Calculated properties

Compound, Case, Functional, Remark, Result
"Si(111), with one H on each top Si atom", "etch step (*Si)SiH2(OH) + HF(g) → *SiH + SiH2F(OH)(g) (HF breaking the last Si-Si back bond), 1.15 nm² cell", RPBE//r2SCAN+rVV10, r2SCAN+rVV10 missed its lab check on barriers, "Ea from the adsorbed state 1.62 eV; ETS relative to the separated reactants 1.42 eV; Ea,rev (from the adsorbed products) 2.70 eV"
amorphous HfAl2O5 network, "reaction Al-O + NH3 → Al-NH2 + H-O of one molecule with one Al-O bond, for one representative 1.82 Å Al–O bond, attacked Al coordinated by 5 O, leaving O by 3 Al, at 98° and 132° to the breaking bond", PBE0-D3(BJ) on r2SCAN+rVV10 geometries, "barely checked against measurements; a learned potential made the glass; other bonds change too; probably about 0.2 eV too low, to judge by coupled cluster on molecules; the search is unsure in glasses with a metal; includes the molecule's move from another atom, where it may react more easily; the attacked bond doesn't fully break", transition-state energy above the molecule's lowest state beside the bond 1.57 eV
chlorine-passivated Si0.5Ge0.5(100)-2×1 surface with a single Cl bonded to every dimer atom, "etch step (*Ge)2(*SiCl)GeCl + HCl(g) → (*Ge)(*SiCl)GeCl2 + *GeH (HCl breaking the Ge-Ge back bond), Ge site with initial bond lengths Ge–Cl 2.16 Å, Ge–Ge 2.44 and 2.45 Å, Ge–Si 2.47 Å, cleavage of the 2.45 Å bond, 1.22 nm² surface cell", HSE06-D3(BJ)//r2SCAN+rVV10 with a ωB97M-V cluster correction, r2SCAN+rVV10 missed its lab check on barriers; a lower path may exist; one random arrangement of the alloy, Ea (from the adsorbed state) 2.08 eV; ETS (relative to separated reactants) 1.92 eV; Ea (reverse) 1.55 eV; overall activation energy (maximum energy increase from any state to any subsequent state) 2.08 eV
α-cristobalite SiO2(101) surface with 4.9 OCH3 groups per nm², "reaction OMe* + aniline → NHPh* + MeOH, 1.63 nm² periodic slab model", optB88-vdW//r2SCAN+rVV10, r2SCAN+rVV10 missed its lab check on barriers, activation barrier relative to the adsorbed state 1.98 eV; apparent activation energy relative to the separated reactants 1.24 eV
"Ge(100)-(2×1), with one H on each dimer atom", "reaction Ge-H* + BCl3 → Ge-Cl* + BHCl2, 1.28 nm² cell", HSE06-D3(BJ)//r2SCAN+rVV10, r2SCAN+rVV10 missed its lab check on barriers, activation barrier relative to the adsorbed state 0.44 eV; apparent activation energy relative to the separated reactants 0.02 eV
clean C54-TiSi2(001), "reaction [C4H9S]* + MoCl5 → Cl* + [C4H9S]MoCl4 at a full inhibitor layer of butanethiol (bound by BuSH → C4H9S* + H*; 5.1 per nm²), 1.57 nm² periodic slab model", rev-vdW-DF2//r2SCAN+rVV10, "not checked against measurements; from a constrained structure, not a true saddle; other bonds change too; the adsorbed precursor is ionized, so this holds only at about one per cell; the slab has a lower form", activation barrier relative to the adsorbed state 1.55 eV
"TiN(111) capped by 1 ML O in the next-layer N positions, with one in three O bearing H", "reaction O-H* + TiCl4 → O-TiCl3* + HCl, 0.93 nm² periodic slab model", r2SCAN+rVV10, this method missed its lab check on barriers; a structure isn't fully relaxed, activation barrier relative to the adsorbed state 0.56 eV; apparent activation energy relative to the separated reactants -0.36 eV
clean W(110) surface, "reaction Hf(MeCp)2Me2 → HfC13H15* + H* + H* + CH3* (in which further bonds part too; Hf(MeCp)2Me2 = dimethylbis(methylcyclopentadienyl)hafnium), 1.13 nm² periodic slab model", r2SCAN+rVV10, this method missed its lab check on barriers; a higher saddle may lie on the way; crowded by its periodic images; other bonds change too; the adsorbed molecule has a nearly broken bond, activation barrier relative to the adsorbed state 0.19 eV
amorphous InGaZnO4 with 6.9 OH/nm², "reaction O-SiH2(NEt2)* + H2O → O-SiH2(OH)* + HNEt2 (co-reactant's ligand exchange; following O-H* + SiH2(NEt2)2 → O-SiH2(NEt2)* + HNEt2; the grafted Si is bonded to one O of the surface), 1.16 nm² simulation cell", HSE06-D3(BJ)//r2SCAN+rVV10, r2SCAN+rVV10 missed its lab check on barriers; a lower path may exist; one patch of a glass that a learned potential made, "Ea from the adsorbed state 0.87 eV; TS energy vs. separated reactants 0.07 eV; activation energy of the reverse reaction starting from the adsorbed products 1.06 eV; Ea,overall incl. desorption (largest energy increase from any state to a later one) 0.87 eV"
clean (11-20) surface of GaN, "reaction Al (adatom) + Ga (top layer) → Al (top layer) + Ga (adatom) (an adatom's exchange into the top layer), 1.14 nm² simulation cell", rev-vdW-DF2//r2SCAN+rVV10, not checked against measurements; its electronic state is in doubt, activation energy 1.21 eV; energy barrier of the reverse step 2.93 eV
Cu2O(100) with 5.6 bridging OH per nm² (a model of copper's native oxide), "reaction C6H6N* + H2O → aniline + OH* at a full inhibitor layer of aniline (bound by aniline + OH* → C6H6N* + H2O; 4.2 per nm²), 1.43 nm² cell", r2SCAN+rVV10, this method missed its lab check on layers' densities and losses; a higher saddle may lie on the way; an unconfirmed saddle; the top comes before the co-reactant splits, activation barrier relative to the adsorbed state 1.26 eV; apparent activation energy relative to the separated reactants 0.83 eV
non-crystalline Si3N4 with 4.3 surface NH2 and 4.3 surface NH per square nanometer, "reaction N-[C4H8O]* + Hf(OtBu)4 → N-Hf(OtBu)3* + [C4H8O]OtBu* (Hf(OtBu)4 = tetrakis(tert-butoxo)hafnium) at a full inhibitor layer of butanal (bound by butanal → C4H8O*; 0.9 per nm²), 1.16 nm² periodic slab model", ωB97M-V//r2SCAN+rVV10, not checked against measurements; a higher saddle may lie on the way; an unconfirmed saddle; crowded by its periodic images; its edge-sharing tetrahedra may be unusually reactive; one patch of a glass that a learned potential made; the slab has a lower form, activation barrier relative to the adsorbed state 2.68 eV
amorphous CaMgSi2O6 network, "reaction Mg-O + H2O → Mg-OH + H-O of one molecule with one Mg-O bond, at one 2.01 Å bond picked as typical, with the attacked Mg bonded to 6 O, and the leaving O to 1 Si, 2 Mg and 1 Ca at angles of 100°, 110° and 126° to the bond", r2SCAN on r2SCAN+rVV10 geometries, "barely checked against measurements; a learned potential made the glass; other bonds change too; probably about 0.2 eV too low, to judge by coupled cluster on molecules; the search is unsure in glasses with a metal; includes the molecule's move from another atom, where it may react more easily; the attacked bond doesn't fully break", transition-state energy above the molecule's lowest state beside the bond 0.99 eV
otherwise H-covered GaN(0001), "reaction H2(g) + C2H5* → H* + C2H6(g) (exchange with a surface group; the molecule's H atom bonds to the surface group's C atom, and the rest of the molecule stays on the surface) at a surface Ga atom, H on three top atoms in four, a neighbouring Ga bears H, 1.05 nm² cell", rev-vdW-DF2//r2SCAN+rVV10, not checked against measurements, "Ea from the adsorbed state 1.00 eV; TS energy vs. separated reactants 0.83 eV; activation energy of the reverse reaction starting from the adsorbed products 1.28 eV; Ea,overall incl. desorption (largest energy increase from any state to a later one) 1.00 eV"
clean (10-10) surface of GaN, "reaction In (adatom) + Ga (top layer) → In (top layer) + Ga (adatom) (an adatom's exchange into the top layer), 1.32 nm² simulation cell", rev-vdW-DF2//r2SCAN+rVV10, not checked against measurements, activation energy 1.91 eV; energy barrier of the reverse step 1.08 eV
amorphous MoO3 with 4.1 OH per nm² (a model of molybdenum's native oxide), "reaction C6H6N* + H2O → aniline + OH* at a full inhibitor layer of aniline (bound by aniline + OH* → C6H6N* + H2O; 2.7 per nm²), 1.46 nm² cell", r2SCAN+rVV10, "this method missed its lab check on layers' densities and losses; from a constrained structure, not a true saddle; one patch of a glass that a learned potential made", activation barrier relative to the adsorbed state 0.75 eV; apparent activation energy relative to the separated reactants 0.12 eV